Simulation summary

low-density amorphous structure of InGaZnO4 at 4.75 grams per cubic centimetre, O atom (of a hydroxyl; neighbours Zn at 2.01 Å (which has 4 O), Ga at 2.15 Å (5 O), In at 2.30 Å (5 O); H at 0.993 Å; 0.99 Å from the defect) at interstitial H (charge +1; as a hydroxyl; nearest metals Zn at 2.5 Å, Ga at 2.6 Å, Zn at 2.6 Å, In at 2.6 Å and In at 2.8 Å)
functional: r2SCAN with a full core hole
remark: such values missed their lab check; a learned potential made the glass
shift in the O K-edge absorption threshold with respect to the same atom without the defect: 1.94 eV
O K-edge NEXAFS centroid shift referenced to the same atom without the defect: 0.76 eV

a-InZnO (In:Zn = 1:3), O atom (neighbours Zn at 1.87 Å (which has 3 O), Zn at 2.02 Å (4 O), Zn at 2.08 Å (4 O), In at 2.26 Å (5 O); 1.49 Å from the defect) at an O vacancy (charge +2; the missing O was bonded to 1 In and 3 Zn; nearest metals Zn at 2.1 Å, Zn at 2.1 Å, In at 2.5 Å, Zn at 2.8 Å and In at 3.3 Å)
functional: r2SCAN with a full core hole
remark: such values missed their lab check; a learned potential made the glass
shift in the O K-edge absorption threshold with respect to the same atom without the defect: 0.38 eV
O K-edge NEXAFS centroid shift referenced to the same atom without the defect: 0.20 eV